r2SCAN meta-GGA run on Au2PdZn intermetallic (space group #123) finished: lowest optical phonon frequency at Γ (imaginary shown as negative) = 71.91 cm-1
r2SCAN meta-GGA run on BaIn2Ga2 (space group I4/mmm), +1.2% biaxial strain in the (110) plane finished: lowest optical phonon frequency at Γ (imaginary shown as negative) = 45.86 cm-1
SevenNet-0 (machine-learned potential) run on Nb3VGa2C2 (niobium vanadium gallium carbide) (space group #156) finished: lowest optical phonon frequency at Γ (imaginary shown as negative) = 55.05 cm-1
HSE06 hybrid DFT run on Cs4BaSr3Bi4 (space group I-42m), +1.6% biaxial strain in the (001) plane finished: lowest optical phonon frequency at Γ (imaginary shown as negative) = 21.89 cm-1
PET-OMAD-S (machine-learned potential) run on TaMoRu3Ir3 intermetallic (space group #187) finished: lowest optical phonon frequency at Γ (imaginary shown as negative) = 107.2 cm-1
r2SCAN meta-GGA run on MgZnIn intermetallic (space group #216) finished: lowest optical phonon frequency at Γ (imaginary shown as negative) = 145.3 cm-1, total EPC strength λ = 0.314, electron mean free path λ (300 K) = 19.31 nm
HSE06 hybrid DFT run on BaRh2O6 (barium rhodium oxide) (space group #162) finished: lowest optical phonon frequency at Γ (imaginary shown as negative) = 83.61 cm-1
rVV10 run on strontium superoxide (SrO4) (space group #10) finished: lowest optical phonon frequency at Γ (imaginary shown as negative) = -33.51 cm-1
r2SCAN meta-GGA run on Ga4InAgS4Se4 (space group #111), [110], [001] shear strain component = +1.5% finished: lowest optical phonon frequency at Γ (imaginary shown as negative) = 38.63 cm-1
r2SCAN meta-GGA run on NiPt5Fe2 intermetallic (space group #139), -1.2% equibiaxial strain in (001) finished: lowest optical phonon frequency at Γ (imaginary shown as negative) = 62.08 cm-1
DFT (PBEsol) run on HfAgZn2 intermetallic (space group #225) finished: lowest optical phonon frequency at Γ (imaginary shown as negative) = 114.8 cm-1
optB88-vdW run on CdSbBr (space group P21/m) finished: lowest optical phonon frequency at Γ (imaginary shown as negative) = 28.43 cm-1
PET-OMAD-S (machine-learned potential) run on ordered SrCd2Al0.5In0.5Si (space group #5), 1.5 GPa finished: lowest optical phonon frequency at Γ (imaginary shown as negative) = 51.15 cm-1
DFT (PBEsol) run on ZrTi2TaN4 (zirconium titanium tantalum nitride) (space group #10) finished: lowest optical phonon frequency at Γ (imaginary shown as negative) = 125.9 cm-1
EAM (force field) run on W5Fe intermetallic (space group #123) finished: lowest optical phonon frequency at Γ (imaginary shown as negative) = 87.48 cm-1
HSE06 hybrid DFT run on Na3LuI6 (sodium lutetium iodide) (space group #146) finished: lowest optical phonon frequency at Γ (imaginary shown as negative) = 34.95 cm-1